Simulation summary

one absorbed water molecule (undissociated or split into a hydroxyl pair) in an amorphous oxide with cation ratio In:Ga:Zn = 2:1:2 (at a site beside a void where it rests at charge 0 as two hydroxyls, with O bonded to In at 2.19 Å, Zn at 2.24 Å, In at 2.28 Å, and O bonded to Zn at 2.07 Å, Zn at 2.15 Å, In at 2.23 Å) was studied in r2SCAN (remark: a learned potential made the glass; not checked against measurements, and a related check on crystals missed; one site in one model), where its energy as two hydroxyls less that as the whole molecule equals -0.11 eV.

Trimethoxy(propyl)silane adsorbed on amorphous TiO<sub>2</sub> film surface with an areal OH density of 4.1/nm² (1.46 nm² cell) was studied in ωB97M-V//r2SCAN+rVV10 (remark: not checked against measurements; one patch of a glass that a learned potential made), where its molecular adsorption energy (negative if bound) equals -1.43 eV.